Within r²SCAN, SnBi2CaO6 (R3, rhombohedral) is found to have a static dielectric constant κ of 34.4. Be2Sn2P3As (C2) was studied in r²SCAN, where its ΔH_f equals -0.28 eV atom⁻¹. Within PBEsol, Pt2BaP4 (Immm, orthorhombic) is found to have a compression modulus of 117 GPa. Within PBEsol, Ca4N2HCl (R-3m, rhombohedral) is found to have a ΔH_f of -1.27 eV atom⁻¹. Al6CuAuBa2 (R-3m, rhombohedral) was studied in PET-OMat-S (machine-learned potential) (remark: without LO-TO splitting), where its ω_max(Γ) equals 466 cm-1. Within r²SCAN, Cu2CdSiSeTe3 (Cm) (remark: without LO-TO splitting) is found to have an ω_max(Γ) of 367 cm-1. Within PET-MAD-S 1.6 (machine-learned potential), Bi3Zn4Ba2P (C222, orthorhombic) (+3% biaxial strain in the (001) plane, other dimensions held) (remark: doubtful: it relaxed to a cell whose proportions differ from the given one's by over 8%) is found to have a min. optical phonon freq. at Γ (imag. as negative) of 26.19 cm-1. Cd5ZnSSe5 (R3) (+1% biaxial strain in the (0001) plane, other dimensions held) was studied in HSE12s (remark: without LO-TO splitting), where its ω_max(Γ) equals 263 cm-1. Within LDA, AsSeCl (P3m1) (-1.5% biaxial strain in the (0001) plane) is found to have a V/N of 22.2 Å^3/atom. ZrCdNAs (R-3m) was studied in LDA, where its density of states within about 0.2 eV of the Fermi energy equals 0.194 states/eV per atom. ordered Sr0.25Ca0.75S (P4/mmm, tetragonal) was studied in PET-OMat-S (machine-learned potential), where its V/N equals 24.6 Å^3/atom. Within r²SCAN, SrTiO3 (R-3) (+3% biaxial strain in the (10-10) plane) is found to have a unit-cell edge length c of 16.31 Å, a calculated density of 4.443 g/cm³, a mean NN distance of 2.003 Å, a distance from titanium to the closest atom in its first coordination shell of 1.883 Å, a distance from titanium to the furthest atom in its first coordination sphere of 2.131 Å and a lattice strain perpendicular to the (10-10) planes of -2.249 %. When unstrained SrTiO3 (tausonite, cubic perovskite, Pm-3m) is measured, the density is 5.12 g/cm³.